W(110) clean surface, reaction Co(C5H5)(CO)* → Co(C5H5)* + CO* (further dissociation; following CoCp(CO)2 → Co(C5H5)(CO)* + CO*; the grafted Co is bonded to four W of the surface), surface supercell of 1.13 nm² by r2SCAN+rVV10 -> TS bond length of the Co–C bond that is cleaved 2.70 Å, lower bound on ν‡ (imaginary mode, absolute value) 73 cm^-1